First-principles data

crystal & symmetry & case & method & result \\
\hline
(111)-oriented KNa₅O₆ surface & Amm2 & - & DFT-r2SCAN & surface energy 0.59 J/m2 \\
ZnMg₂ & Pnnm & - & DFT-r2SCAN & density 3.26 g/cm³; energy above competing phases 86 meV/atom; cohesive energy 1.63 eV/atom; states at Fermi level 0.34 per eV per atom \\
BiHg2TaF6 & C2/m & - & r²SCAN+rVV10 & density 7.81 g/cm³; energy above competing phases 111 meV/atom; cohesive energy 4.11 eV/atom; states at Fermi level 0.09 per eV per atom \\
Tl2Ta3NbO11 & C2221 & - & DFT-r2SCAN & volume 12.8 Å³/atom \\
MgN2 & R-3m & - & vdW-DF3-opt2 & calculated band gap 0.00 eV \\
InBr₃ & P6₃22 & temperature: 300 & Boltzmann equation in PET-MAD, on a structure that the potential relaxed and DFT didn't & mean lattice thermal conductivity at 300 K by the Boltzmann equation in a learned potential 0.66 W/(m K); lattice thermal conductivity in its best direction at 300 K by the Boltzmann equation in a learned potential 0.70 W/(m K); lattice thermal conductivity in its worst direction at 300 K by the Boltzmann equation in a learned potential 0.64 W/(m K); ratio of the best direction's lattice thermal conductivity to the worst's at 300 K by the Boltzmann equation in a learned potential 1.10; mean lattice thermal conductivity with one isotope of each element at 300 K by the Boltzmann equation in a learned potential 0.66 W/(m K); mean width of the phonons, as a share of their frequency, at 300 K by the Boltzmann equation in a learned potential 4.28 % \\
MgLi₃GeP₃ & Cm & - & DFT-r2SCAN & formation energy -0.61 eV/atom \\
Ti₂Ba₂GeO₈ & Cmm2 & - & r²SCAN, of the electrons alone, at long wavelengths & birefringence 0.054; refractive index 1.851 \\
Ba3NbO6 & P1 & - & DFT-r2SCAN & largest longitudinal piezoelectric strain coefficient 13.9 pC/N; largest longitudinal piezoelectric stress coefficient 1.04 C/m²; largest transverse coefficient e31,f of a clamped film 0.85 C/m²; hydrostatic piezoelectric coefficient 4.5 pC/N; largest piezoelectric shear coefficient 37.2 pC/N \\
TaTi₆Gd₉O₂₈ & P1 & - & r²SCAN, with HSE06's ε∞ & highest vibration at Γ, with the longitudinal shift 853 cm⁻¹; largest principal refractive index 2.19 \\
In₃ZnHo₂ & P3m1 & - & DFT-r2SCAN & volume 23.5 Å³/atom \\
MgGeSe₂ & R-3m & - & DFT-r2SCAN & magnetic moment 0.00 μB/atom \\
PdSc₂Si₃ & P6₃/mmc & - & r²SCAN, harmonic & lowest optical phonon at Γ (negative if imaginary) by r2SCAN 93 cm⁻¹; highest phonon at Γ without the LO shift by r2SCAN 491 cm⁻¹; lowest phonon among the waves that double the cell (negative if imaginary) by r2SCAN 72 cm⁻¹; most imaginary phonon (negative, or 0 if there is none) by r2SCAN 0 cm⁻¹; top of the phonon spectrum by r2SCAN 496 cm⁻¹; mean phonon frequency by r2SCAN 238 cm⁻¹ \\
MoBO₃ & P6₃22 & - & r²SCAN+U & density 4.99 g/cm³; energy above competing phases 64 meV/atom \\
Li3Pd4Be16Al & P-43m & - & DFT-r2SCAN & shear modulus 112 GPa; Young's modulus 260 GPa \\
InAsS₃ & Pnma & - & r²SCAN+rVV10 & formation energy -0.43 eV/atom \\